DFT results

heavily antimony-doped GaN (P63mc, 6.25% of the nitrogen replaced, 2.7×10²¹ dopant atoms/cm³), periodically repeated neutral dopants, lattice constants fixed at the undoped r2SCAN values, no SOC
functional: TASK on r²SCAN geometries
remark: not checked against measurements; the valence band edge is ill-defined
calculated mean position of the second-lowest impurity band in the band gap with respect to the valence band top: 0.93 eV
calculated second-lowest in-gap impurity band bottom above the VBM: 0.62 eV
calculated E_top(second-lowest impurity band, in gap) − E_VBM: 2.25 eV
filled fraction of the second-lowest in-gap dopant band: 100 %
share on Sb of the second-lowest impurity band in the gap: 39 %
share of the second-lowest impurity band in the gap residing on Sb's neighboring atoms: 20 %

2H-MoTe2 (space group P63/mmc) with Ru replacing 4.17% of the Mo atoms (5.4×10²⁰ cm⁻³), bulk layered crystal, periodic neutral dopants, undoped r2SCAN+rVV10 lattice, site symmetry mm2, no SOC
functional: LAK on r²SCAN+rVV10 geometries
remark: not checked against measurements; another form is close in energy, and other methods may prefer it
calculated mean position of the second-lowest impurity band in the band gap with respect to the valence band top: 0.96 eV
calculated second-lowest in-gap impurity band bottom above the VBM: 0.87 eV
calculated E_top(second-lowest impurity band, in gap) − E_VBM: 1.01 eV
filled fraction of the second-lowest in-gap dopant band: 0.0 %
share on Ru of the second-lowest impurity band in the gap: 21 %
share of the second-lowest impurity band in the gap residing on Ru's neighboring atoms: 12 %

Se-doped SnO2 (P42/mnm, 1.04% of O sites substituted, 5.7×10²⁰ cm⁻³), supercell with periodic neutral dopants, lattice constants from r2SCAN for the undoped host, m site, no spin-orbit
functional: r²SCAN
remark: not checked against measurements; another form is close in energy, and other methods may prefer it
calculated mean position of the second-lowest impurity band in the band gap with respect to the valence band top: 0.63 eV
calculated second-lowest in-gap impurity band bottom above the VBM: 0.62 eV
calculated E_top(second-lowest impurity band, in gap) − E_VBM: 0.64 eV
filled fraction of the second-lowest in-gap dopant band: 100 %
share on Se of the second-lowest impurity band in the gap: 45 %
share of the second-lowest impurity band in the gap residing on Se's neighboring atoms: 5 %